DFT results

## GaSnO$_{2}$F (space group P4mm, No. 99)
DFT-r2SCAN results
shear modulus: 36.9 GPa
Young's modulus: 92.2 GPa
Poisson ratio: 0.25
density: 5.79 g/cm³
hydrostatic bulk modulus: 37.3 GPa
universal anisotropy index: 5.2

## PtS$_{2}$O$_{6}$F$_{2}$ (space group P$\bar{3}$, No. 147)
r2SCAN+rVV10 results
shear modulus: 12.7 GPa
Young's modulus: 32.4 GPa
Poisson ratio: 0.28
density: 4.34 g/cm³
hydrostatic bulk modulus: 23.7 GPa
universal anisotropy index: 1.4